DFT results

1. clean Si(001)-2x1 surface whose first and second atomic layers are Ge, reaction Ge2H6(g) → GeH3* + GeH3* (dissociative adsorption; the two halves go to facing atoms of two dimer rows) at whichever two nearby dimer atoms give the lowest path (bare Ge and bare Ge), 2.36 nm² cell: RPBE//r2SCAN+rVV10 (remark: r2SCAN+rVV10 missed its lab check on barriers) E$_a$ (relative to the adsorbed state) 0.87 eV, E$_{TS}$ − E(separated reactants) 1.05 eV, reverse activation barrier E$_a$(rev) 1.48 eV, ΔE‡_overall, largest rise from any state to a subsequent one 1.05 eV
2. α-cristobalite SiO2(101) with 4.9 Si-H per nm², etch step (*O)3SiH + HCl(g) → (*O)2SiHCl + *OH (HCl breaking the Si-O back bond), 1.63 nm² cell: RPBE//r2SCAN+rVV10 (remark: r2SCAN+rVV10 missed its lab check on barriers) forward barrier from the adsorbed state 1.30 eV, energy of the transition state with respect to the infinitely separated reactants 1.37 eV, backward barrier 0.23 eV, effective activation energy E$_a$,eff (greatest rise from any state to any later state) 1.37 eV
3. amorphous Si$_3$N$_4$ with surface densities of 4.3 NH$_2$ and 4.3 NH per nm², reaction APTES → SiC9H23NO3* (in which the surface's N-Si bond parts; APTES = (3-aminopropyl)triethoxysilane), 1.16 nm² cell: r2SCAN+rVV10 (remark: this method missed its lab check on barriers; crowded by its periodic images; its edge-sharing tetrahedra may be unusually reactive; one patch of a glass that a learned potential made; the slab has a lower form) activation energy E$_a$ referenced to the adsorbed state 1.49 eV
4. otherwise clean (2×4)-reconstructed (001) surface of InP with mixed dimers, reaction H2(g) + CH3* → H* + CH4(g) (exchange with a surface group; the molecule's H atom bonds to the surface group's C atom, and the rest of the molecule stays on the surface) at a surface In atom, a neighbouring P bears H, 2.77 nm² cell: RPBE//r2SCAN+rVV10 (remark: not checked against measurements) E$_a$ (relative to the adsorbed state) 1.90 eV, E$_{TS}$ − E(separated reactants) 1.92 eV, reverse barrier from the adsorbed products 2.37 eV
5. AlN(10-10), with one NH2 on each top Al and one H on each top N, reaction N-H* + TiCl4 → N-TiCl3* + HCl (first ligand exchange), 0.93 nm² cell: RPBE//r2SCAN+rVV10 (remark: r2SCAN+rVV10 missed its lab check on barriers; other bonds change too) E$_a$ (relative to the adsorbed state) 0.54 eV, E$_{TS}$ − E(separated reactants) 0.57 eV, reverse barrier from the adsorbed products 0.87 eV, overall barrier height, largest energy difference between any state and a later, higher one, counting desorption 0.77 eV
6. a-Al$_2$O$_3$, surface OH number density = 7.2 per nm², etch step *Al + *OH + HF(g) + HF(g) → *Al-F + HF(g) + H2O(g) (HF turning OH into H2O, with a second HF as the proton's relay), 1.11 nm² cell: rev-vdW-DF2//r2SCAN+rVV10 (remark: not checked against measurements; one patch of a glass that a learned potential made; other bonds change too; the surface is metastable, as it has a lower form) activation energy E$_a$, referenced to the adsorbed state 0.41 eV
7. vitreous InGaZnO$_4$, reaction In-O + H2O → In-OH + H-O of one molecule with one In-O bond, at one 2.19 Å bond picked as typical, with the attacked In bonded to 6 O, and the leaving O to 4 In at angles of 108°, 112° and 139° to the bond: r2SCAN+rVV10 (remark: barely checked against measurements; a learned potential made the glass; other bonds change too; probably about 0.2 eV too low, to judge by coupled cluster on molecules; the search is unsure in glasses with a metal; includes the molecule's move from another atom, where it may react more easily; the attacked bond doesn't fully break) activation energy relative to the molecule's lowest-energy state next to the bond 0.97 eV
8. bare tetragonal SrTiO3(001), TiO2-ended, etch step CF3I(g) → CF3 (on 1 O and 1 Ti) + I (on 1 Ti) (CF3I breaking its C-I bond), 1.21 nm² cell: ωB97M-V//r2SCAN+rVV10 (remark: not checked against measurements) activation energy E$_a$, referenced to the adsorbed state 2.42 eV, E$_{TS}$ − E$_{separated}$ reactants 1.84 eV, barrier height for the reverse reaction 4.51 eV, max_(i<j) (E$_j$ − E$_i$) along the reaction path 2.42 eV
9. hydroxylated monoclinic HfO$_2$(-111) with 2.3 terminal and 2.3 bridging OH/nm², reaction O-H* + AlMe3 → O-AlMe2* + CH4 (first ligand exchange), 1.31 nm² cell: RPBE//r2SCAN+rVV10 (remark: r2SCAN+rVV10 missed its lab check on barriers) E$_a$ (relative to the adsorbed state) 0.52 eV, E$_{TS}$ − E(separated reactants) 0.29 eV, reverse barrier from the adsorbed products 2.10 eV
10. α-AlF3(01-12) at its sixfold site, ligand transfer F* + SiHCl(CH3)2 → Cl* + SiHF(CH3)2, which hands Cl to a top Al atom (originally bonded to 6 F), 1.92 nm² cell: HSE06-D3(BJ)//r2SCAN+rVV10 (remark: r2SCAN+rVV10 missed its lab check on barriers; a lower path may exist; the barrier may be largely the molecule's release from another site; the saddle may be that of another motion) activation energy E$_a$, referenced to the adsorbed state 1.21 eV, E$_{TS}$ − E$_{separated}$ reactants 0.16 eV, reverse barrier from the adsorbed products 1.68 eV, maximum energy climb along the path through desorption, from any state to a later one 1.46 eV
11. amorphous MoO$_3$ surface bearing 4.1 OH groups per square nanometer, a model of the native oxide on Mo metal, reaction O-H* + Ru(EtCp)(NC4H4) → O-Ru(EtCp)* + pyrrole (Ru(EtCp)(NC4H4) = (ethylcyclopentadienyl)(pyrrolyl)ruthenium), 1.46 nm² cell: rev-vdW-DF2//r2SCAN+rVV10 (remark: r2SCAN+rVV10 missed its lab check on barriers; from a constrained structure, not a true saddle; one patch of a glass that a learned potential made) activation energy E$_a$ referenced to the adsorbed state 0.52 eV, energy of the transition state with respect to the separated reactants -0.79 eV
12. Si(110) with a monolayer of H (one on each outermost Si atom), etch step (*Si)(*SiH)2SiH + HCl(g) → (*SiH)2SiHCl + *SiH (HCl breaking the Si-Si back bond), 1.25 nm² cell: rev-vdW-DF2//r2SCAN+rVV10 (remark: r2SCAN+rVV10 missed its lab check on barriers) forward barrier from the adsorbed state 2.03 eV, energy of the transition state with respect to the infinitely separated reactants 1.89 eV, backward barrier 2.28 eV, effective activation energy E$_a$,eff (greatest rise from any state to any later state) 2.03 eV
13. otherwise unpassivated Ge(001)-(2×1), reaction Cl* + H* → HCl(g) (recombinative desorption) at the two atoms of one dimer (Ge-Cl and Sn-H), 2.56 nm² cell: RPBE//r2SCAN+rVV10 (remark: r2SCAN+rVV10 missed its lab check on barriers) activation barrier 1.28 eV, reverse barrier from the adsorbed products 0.33 eV, overall barrier height, largest energy difference between any state and a later, higher one, counting desorption 1.28 eV
14. clean TiN(100) surface, reaction Ru(tmm)(CO)3 → Ru(tmm)(CO)2* + CO* (Ru(tmm)(CO)3 = tricarbonyl(trimethylenemethane)ruthenium) at a full inhibitor layer of hexanethiol (bound by HexSH → C6H13S* + ½ H2; 5.6 per nm²), less one molecule per cell,, 1.78 nm² cell: rev-vdW-DF2//r2SCAN+rVV10 (remark: not checked against measurements; a higher saddle may lie on the way; from a constrained structure, not a true saddle; its electronic state is in doubt) activation energy E$_a$ referenced to the adsorbed state 2.63 eV
15. hydroxyl-covered β-Ga$_2$O$_3$(010) surface bearing 5.8 terminal and 5.8 bridging OH groups nm⁻², reaction O-H* + Sn(tBu)(NMe2)3 → O-Sn(tBu)(NMe2)2* + HNMe2 (first ligand exchange), 1.37 nm² cell: r2SCAN+rVV10 (remark: this method missed its lab check on barriers; other bonds change too) E$_a$ (relative to the adsorbed state) 0.12 eV, E$_{TS}$ − E(separated reactants) -1.30 eV, reverse barrier from the adsorbed products 0.19 eV
16. Ru(0001) with a terrace F coverage of 8.9 nm⁻², etch step *RuO + *F → RuOF(g) (the Ru is an adatom, and takes F from the terrace), 1.01 nm² cell: RPBE//r2SCAN+rVV10 (remark: not checked against measurements; a structure isn't fully relaxed; its electronic state is in doubt) transition-state energy relative to the initial state of the path 0.00 eV, reverse barrier from the adsorbed products 1.33 eV